Computed values

formula; case; functional; remark; core-level Ga 2p binding-energy shift (relative to its element's mean in the defect-free film) [eV]
a-GaZnO (Ga:Zn = 5:1); "Ga atom (with a share of the trapped electrons; neighbours O at 1.85, 1.89 and 2.01 Å; nearest metal Ga at 2.41 Å; 2.44 Å from the defect) at interstitial H (charge -1; as a hydroxyl; nearest metals Ga at 2.4 Å, Ga at 2.5 Å, Ga at 2.6 Å, Ga at 3.1 Å and Ga at 3.2 Å)"; HSE06 ΔSCF on r2SCAN geometries; "not checked against measurements; a learned potential made the glass; metals trap two of the electrons; includes a lasting rearrangement of the glass; without the cell's charged background, about 0.2 eV higher per unit of positive charge"; -0.29
amorphous-phase Ga2O3; "Ga atom (with a share of the trapped electrons; neighbours O at 1.94, 1.94, 1.96 and 2.10 Å; nearest metal Ga at 2.40 Å; 1.88 Å from the defect) at an O vacancy holding one H (charge -1; as H on metal; the missing O was bonded to 3 Ga; nearest metals Ga at 1.6 Å, Ga at 1.9 Å, Ga at 2.1 Å, Ga at 3.2 Å and Ga at 3.4 Å)"; HSE06 ΔSCF on r2SCAN geometries; "not checked against measurements; a learned potential made the glass; metals trap two of the electrons; without the cell's charged background, about 0.2 eV higher per unit of positive charge"; -0.26
amorphous Ga-Zn oxide (Ga:Zn = 2:1); "Ga atom (with a share of the trapped electrons; neighbours O at 1.86, 1.88 and 1.96 Å; nearest metal Ga at 2.46 Å; 1.48 Å from the defect) at an O vacancy (charge 0; the missing O was bonded to 3 Ga; nearest metals Ga at 1.5 Å, Ga at 1.9 Å, Ga at 2.2 Å, Ga at 3.1 Å and Zn at 3.4 Å)"; HSE06 ΔSCF on r2SCAN geometries; "not checked against measurements; a learned potential made the glass; includes a lasting rearrangement of the glass"; -0.43
a-InGaO (In:Ga = 1:5); "Ga atom (neighbours O at 1.89, 1.90 and 1.92 Å; H at 1.54 Å; nearest metal Ga at 3.10 Å; 1.54 Å from the defect) at interstitial H (charge -1; as H on metal; nearest metals Ga at 1.5 Å, In at 2.5 Å, Ga at 2.8 Å, Ga at 2.9 Å and Ga at 3.2 Å)"; LAK ΔSCF on r2SCAN geometries; "not checked against measurements; a learned potential made the glass; usually not the lowest form at this charge; without the cell's charged background, about 0.2 eV higher per unit of positive charge"; -0.10